Calculated properties

compound  space group  method  remark  heat of formation [eV/atom]  experiment
In6Al2O  Fm-3m  TM  doubtful: it includes the strain energy of another functional's geometry  -0.04  -
Sn2Ge3S5  Immm  revTPSS  doubtful: it includes the strain energy of another functional's geometry  -0.32  -
Au5Sn  C2/m  WC  doubtful: it includes the strain energy of another functional's geometry  -0.06  Au5Sn (ζ′, hcp, R32): formation enthalpy -34.8 kJ/mol
ZnLa5S8  I-4  r2SCAN  -  -2.21  -
AgSbO2  Pma2  rev-vdW-DF2  -  -0.91  -
LaSnSbO6  P-31m  MACE-MPA-0 (machine-learned potential)  -  -2.30  -
CaRuC  P4/nmm  PBEsol  -  0.06  -
In3CuO  P4/mbm  MACE-MPA-0 (machine-learned potential)  doubtful: it relaxed to a cell whose proportions differ from the given one's by over 8%  -0.31  -
Co3Pd8  C2/m  SevenNet-l3i5 (machine-learned potential)  -  0.02  -
Zr4CrCN4  I4mm  SevenNet-l3i5 (machine-learned potential)  -  -1.24  -
Mn2RuGaN  P4/mmm  PBEsol  -  -0.30  -
AlGa  Cmcm  SG4  -  0.12  -
Pt4GeS5  R-3m  SOGGA  doubtful: it includes the strain energy of another functional's geometry  -0.09  -
Ti2Cu2WRu3  P4mm  PBEsol  -  -0.08  -
Li4Cl2IBr  I-4  PBEsol  -  -1.68  -
Be2Mg5ZnS8  C2  HSE06  -  -1.34  -
Pt2NiPdS8  P-1  HSE06  doubtful: it includes the strain energy of another functional's geometry  -0.31  -
Co7PdNi2  P3m1  SevenNet-l3i5 (machine-learned potential)  -  0.01  -
Cu2Bi2O2SSe  P4mm  WC  doubtful: it includes the strain energy of another functional's geometry  -0.71  -
La4AgPdSn8  Cm  MACE-MPA-0 (machine-learned potential)  -  -0.66  -
VNi2Si3  R3m  RPA@r²SCAN  -  -0.27  -
Hf2FeN  P63/mmc  LDA  -  -1.00  -
Ta3Cu4  I4/mmm  MACE-MPA-0 (machine-learned potential)  -  0.06  -
MnCo5Ga6  Cmmm  PET-OMat-S (machine-learned potential)  -  -0.22  -